Simulation summary

VAl [Cm] by AM05 → density of states N(E) averaged over approximately EF ± 0.2 eV 0.762 states/eV per atom
IrLaPt [Imma] by LDA → density of states N(E) averaged over approximately EF ± 0.2 eV 0.640 states/eV per atom
PtAg3 [Pm-3m], +2% uniaxial strain along [111] by PBEsol → density of states N(E) averaged over approximately EF ± 0.2 eV 0.319 states/eV per atom, avg. Fermi velocity vF 8.662 10⁵ m/s, ΔE vs. the undeformed cell 2.901 meV/atom, uniaxial tensile stress (negative in compression) 3.126 GPa
Hf2PtNi [Amm2] by r2SCAN → density of states N(E) averaged over approximately EF ± 0.2 eV 0.537 states/eV per atom, avg. Fermi velocity vF 3.852 10⁵ m/s, Drude ħω_p (rms average over x, y and z) 3.931 eV, directionally averaged resistivity–mean free path product 15.29 10⁻¹⁶ Ω m²
Al3Ir2Rh [Cmmm] by HSE06 → density of states N(E) averaged over approximately EF ± 0.2 eV 0.144 states/eV per atom
Br6Cu2Mo [R-3] by PBEsol → density of states N(E) averaged over approximately EF ± 0.2 eV 0.516 states/eV per atom, spin polarization ratio near the Fermi energy 99.27 %, largest single-site spin moment (m_max) 2.260 Bohr magnetons
Co4FeMn [P6/mmm], +1.2% uniaxial strain parallel to [0001] by PBEsol+SOC (remark: doubtful) → density of states N(E) averaged over approximately EF ± 0.2 eV 1.002 states/eV per atom, largest single-site spin moment (m_max) 2.881 Bohr magnetons, maximum absolute local orbital moment 0.047 Bohr magnetons
NiSn [P63/mmc] by HSE06 → density of states N(E) averaged over approximately EF ± 0.2 eV 0.387 states/eV per atom, avg. Fermi velocity vF 9.612 10⁵ m/s
KS8 [I4/mmm] by r2SCAN → density of states N(E) averaged over approximately EF ± 0.2 eV 0.540 states/eV per atom
AgIr3Sr2 [R-3m] by PBEsol → density of states N(E) averaged over approximately EF ± 0.2 eV 1.018 states/eV per atom, shear modulus (VRH average) 45.15 GPa, polycrystalline Young's modulus (Hill) 121.7 GPa, elastic modulus C11 211.8 GPa, elastic modulus C12 143.8 GPa, elastic modulus C13 78.58 GPa
CaNi2Zn2 [I4/mmm] by AM05 → density of states N(E) averaged over approximately EF ± 0.2 eV 0.470 states/eV per atom
S3Se2TeTi3 [R3] by LDA → density of states N(E) averaged over approximately EF ± 0.2 eV 0.341 states/eV per atom